When cubic ScVAl₄ (space group F-43m, No. 216) is calculated with DFT (r2SCAN), the largest atomic moment is 1.82 μB, the magnetisation is 0.12 T, the size of the spin polarisation at Fermi level is 19 % and the lead of parallel spins over the best other order is 12 meV per magnetic atom. We ran r2SCAN+U on CaFe2O4 (space group I-4) and found that its largest atomic moment is 3.72 μB, its magnetisation is 0.00 T and its lead of parallel spins over the best other order is -285 meV per magnetic atom. Measurements on CaFe2O4 (Pnma) find an ordered moment of 4 μB (for Fe, 4.2 K).